amorphous InGaZnO4 with a surface OH density of 6.9 nm⁻², band of the O-H stretch of weakly hydrogen-bonded OH bonded to two Zn (one mode per cell) at the reacting site after the step O-AlCl2* + H2O → O-AlCl(OH)* + HCl (earlier: AlCl3 monomer binds at O-H and loses Cl as HCl), slab model with a cell area of 1.2 nm² by DFT-PBEsol (remark: not checked against measurements; one small patch, and a learned potential made the glass; the product may have lower forms) -> out-of-plane IR intensity per cell 16 km/mol
bare (111)-oriented Rh, band of the bend of CH bonded to two C and Rh (mixed with the C-C stretch of CH bonded to two C and Rh; the highest in wavenumber of 6 such; 2 modes per cell) at the reacting site after the step RuCp2 → Ru(C5H5)* + C5H5*, slab model with a cell area of 1.0 nm² by DFT-PBEsol (remark: not checked against measurements; the product may have lower forms) -> out-of-plane IR intensity per cell 0.0 km/mol
amorphous Si3N4 with 4.3 NH2/nm² and 4.3 NH/nm², band of the antisymmetric N-H stretch of NH2 bonded to Si (the higher in wavenumber of 2 such; one mode per cell) at the reacting site before the step N-H* + HfCl4 → N-HfCl3* + HCl, slab model with a cell area of 1.2 nm² by r²SCAN+rVV10 (remark: not checked against measurements; one small patch, and a learned potential made the glass) -> out-of-plane IR intensity per cell 3.0 km/mol
hydrogen-terminated silicon (100)-(2×1) with one hydrogen atom at each end of every dimer, band of the antisymmetric Si-C stretch of CH3 bonded to Si (mixed with the rock of CH3 bonded to Si; one mode per cell) at the reacting site after the step Si-H* + SiMe3Cl → Si-SiMe3* + HCl, slab model with a cell area of 1.2 nm² by DFT-PBEsol (remark: not checked against measurements; the product may have lower forms) -> out-of-plane IR intensity per cell 0.0 km/mol
hydroxylated α-cristobalite SiO2(101) (single silanols, 4.9 OH/nm²), band of the rock of CH2 bonded to two C (the lower in wavenumber of 2 such; one mode per cell) at the reacting site after the step O-H* + Ir(MeCp)(chd) → O-Ir(chd)* + MeCpH (chd = 1,3-cyclohexadiene), slab model with a cell area of 1.6 nm² by rev-vdW-DF2 (remark: not checked against measurements; the product may have lower forms) -> out-of-plane IR intensity per cell 0.9 km/mol
Si0.5Ge0.5(100), with OH on each dimer's Si and H on its Ge, on alternate sides of the row, band of the bend of OH bonded to Si (mixed with the Si-O stretch of OH bonded to Si; 2 modes per cell) at the reacting site after the step O-H* + HfCl4 → O-HfCl3* + HCl, 1.2 nm² cell by r²SCAN+rVV10 (remark: not checked against measurements; one random arrangement of the alloy; the product may have lower forms) -> out-of-plane IR intensity per cell 83 km/mol
hydroxylated m-HfO2(-111) surface (OH coverage: 2.3 nm⁻² terminal, 2.3 nm⁻² bridging), band of the O-H stretch of hydrogen-bonded OH bonded to two Hf (2 modes per cell) at the reacting site before the step O-H* + SiH3(NSi2H6) → O-SiH3* + disilazane, slab model with a cell area of 1.3 nm² by r²SCAN+rVV10 (remark: not checked against measurements) -> out-of-plane IR intensity per cell 75 km/mol
H-terminated Ge(111) (one H per surface Ge atom), band of the symmetric Mo-O stretch of O bonded to Mo (one mode per cell) at the reacting site after the step Ge-H* + MoO2Cl2 → Ge-MoO2Cl* + HCl, slab model with a cell area of 1.2 nm² by r²SCAN+rVV10 (remark: not checked against measurements; the product may have lower forms) -> out-of-plane IR intensity per cell 22 km/mol
hydroxylated α-Al2O3(0001) (15.3 bridging OH/nm²), band of the umbrella of CH3 bonded to C (one mode per cell) at the reacting site after the step O-H* + Si(nPr)Cl3 → O-Si(nPr)Cl2* + HCl, slab model with a cell area of 1.4 nm² by DFT-PBEsol (remark: not checked against measurements; the product may have lower forms; rough, from few k-points) -> per-cell infrared absorption intensity summed over x and y in the surface plane 3.9 km/mol
TiN(111) with a full layer of O on the sites of the next N layer and H on one O in three, band of the antisymmetric Ti-O stretch of OH bonded to three Ti (2 modes per cell) at the reacting site before the step O-H* + SiMe3(NMe2) → O-SiMe3* + HNMe2, slab model with a cell area of 0.9 nm² by DFT-PBEsol (remark: not checked against measurements; an idealized termination; less sure, as it couples to atoms that were held) -> out-of-plane IR intensity per cell 0.0 km/mol
θ-TaN(0001), with a full layer of NH in the places of the next N, band of the bend of NH bonded to three Ta (mixed with the symmetric Ta-N stretch of NH bonded to three Ta; the 2nd highest in wavenumber of 3 such; 10 modes per cell), slab model with a cell area of 0.9 nm² by DFT-PBEsol (remark: not checked against measurements; this method's intensities are noisy here, and weak ones by twofold or more; an idealized termination) -> out-of-plane IR intensity per cell 0.0 km/mol
bare GaAs(110), band of the symmetric N-C stretch of CH3 bonded to N (one mode per cell) at the reacting site after the step SiMe3(NMe2) → SiMe3* + NMe2*, slab model with a cell area of 1.4 nm² by r²SCAN+rVV10 (remark: not checked against measurements; the product may have lower forms) -> out-of-plane IR intensity per cell 18 km/mol
bare (111)-oriented Ir, band of the symmetric Ir-C stretch of C bonded to three Ir and O (mixed with the skeletal bend at Ir bonded to C and 9 Ir; skeletal bend at Ir bonded to C, Co and 9 Ir; one mode per cell) at the reacting site after the step CoCp(CO)2 → Co(C5H5)(CO)* + CO*, slab model with a cell area of 1.0 nm² by r²SCAN+rVV10 (remark: not checked against measurements; the product may have lower forms) -> out-of-plane IR intensity per cell 0.1 km/mol
bare Ru(0001), band of the skeletal bend at CH bonded to two C and N (mixed with the rock of CH3 bonded to C; the 2nd highest in wavenumber of 3 such; one mode per cell) at the reacting site after the step SiH3(NiPr2) → SiH3* + NiPr2*, 1.0 nm² cell by rev-vdW-DF2 (remark: not checked against measurements; the product may have lower forms) -> out-of-plane IR intensity per cell 0.0 km/mol
bare Mo(110), band of the rock of CH3 bonded to Mo and Si (the 2nd highest in wavenumber of 3 such; 2 modes per cell) at the reacting site after the step SiHMe3 → SiMe3* + H*, 1.1 nm² cell by rev-vdW-DF2 (remark: not checked against measurements; the product may have lower forms) -> out-of-plane IR intensity per cell 0.1 km/mol
bare (110)-oriented W, band of the in-plane vibration of H bonded to three W (the lower in wavenumber of 2 such; 2 modes per cell) at the reacting site after the step aniline → NHPh* + H* (aniline dissociates at a bond to H), slab model with a cell area of 1.1 nm² by DFT-PBEsol (remark: not checked against measurements; the product may have lower forms) -> out-of-plane IR intensity per cell 0.0 km/mol